Computed values

tetragonal Pt<sub>5</sub>AlSn (P4/mmm, #123), neutral Pt antisite on the Sn site (PtSn), 28-atom host supercell / HSE06 hybrid DFT / density of states within about 0.4 eV of the Fermi level 0.447 states/eV per atom